Ta<sub>5</sub>Mn (Cmmm), -3% isotropic strain within the (001) plane by r²SCAN => density of states N(E) averaged over approximately E<sub>F</sub> ± 0.2 eV 0.937 states/eV per atom, strain energy per atom 29.89 meV per atom, average of the two in-plane principal stresses (tension taken as positive) -9.860 GPa
KGaC<sub>2</sub>O<sub>6</sub> (R-3) by HSE06 (remark: doubtful: it includes the strain energy of another functional's geometry) => formation energy -1.72 eV/atom